Compound & Space group & Theory & Remark & Result \\
\hline
YWO4Br & P-1 & DFT-r2SCAN & - & C24 3.3 GPa; C25 -0.8 GPa; C26 2.3 GPa; C34 4.0 GPa; C35 3.5 GPa; C36 0.4 GPa \\
V-Pd-Pt compound V2Pd6Pt & C2/m & DFT-r2SCAN & - & DOS at EF with SOC 0.88 per eV per atom \\
rubidium sodium thallium chloride Rb2NaTl3Cl6 & C2/m & r²SCAN+rVV10 & - & effective hole mass 7° away from the [101] direction 1.8 m_e; effective hole mass 6° away from the [10−1] direction 6.4 m_e; b-axis hole effective mass 6.5 m_e \\
Nb-Cr-Ru compound Nb5Cr4Ru & P4/mmm & DFT-r2SCAN & - & Nb 4d projected DOS at the Fermi level (states/eV per Nb atom) 0.39; Cr 3d projected DOS at the Fermi level (states/eV per Cr atom) 0.82; Ru 4d projected DOS at the Fermi level (states/eV per Ru atom) 0.29 \\
copper tin sulfide Cu3Sn3S8 & R-3m & DFT-r2SCAN & - & average Cu Bader charge 0.65 e; average Sn Bader charge 1.67 e; average S Bader charge -0.87 e \\
Sc-Mg-Hf compound Sc3Mg2Hf2 & Cmmm & DFT-r2SCAN & metallic, and in good metals electrons carry most of the heat & bulk-to-shear modulus ratio 1.77; vl 4.41 km/s; speed of sound (transverse waves) 2.51 km/s; mean sound velocity vm 2.79 km/s; θ_Debye 290 K; κph,min 0.64 W m⁻¹ K⁻¹ \\
TaAl14 & P42/mnm & DFT-r2SCAN & - & wavelength at the reflectance minimum 530 nm; reflectance at the dip 77 % \\
C11H11ClN2O6S & P-1 & DFT-HSE06 & - & theoretical minimum direct band gap 4.37 eV; theoretical band gap including spin-orbit coupling 4.24 eV \\